{"formula": "hexagonal Zn(0001)/tetragonal BaZrN2(001) contact", "xc": "r2SCAN+rVV10 with HSE06 band edges", "remark": "this method failed a lab check: a barrier's change between two metals on one substrate", "electron barrier [eV]": 1.16, "hole barrier [eV]": 0.822}
{"formula": "amorphous Nb0.6Zr0.4O2.3 on 4H-SiC", "xc": "r2SCAN with hybrid band edges", "remark": "a learned potential made the glass; this method failed a lab check: barrier for electrons", "electron barrier [eV]": -0.110}